m-HfO2, N_O-Ta_Hf pair, defect charge +1, S = 1/2, O position (3 × Hf, d_avg = 2.08 Å), ~C1 point symmetry by DFT-HSE06 (remark: this charge is never the stable one) → spin population summed over all Hf atoms 0.00 electrons, spin population summed over all N atoms 0.83 electrons, spin population summed over all O atoms 0.18 electrons, spin population summed over all Ta atoms -0.01 electrons